substitutional N at the O site in low-density amorphous InGaZnO4 (ρ = 5.53 g/cm³) was studied in HISS (remark: a learned potential made the glass; not checked against measurements, and a related check on crystals missed; a single hole may be bound too weakly), where its standard deviation over sites of the transition level (+1/0) equals 0.71 eV, its standard deviation over sites of the transition level (0/-1) equals 0.32 eV, its standard deviation over sites of the transition level above valence band (+1/0) equals 0.74 eV and its standard deviation over sites of the transition level above valence band (0/-1) equals 0.36 eV.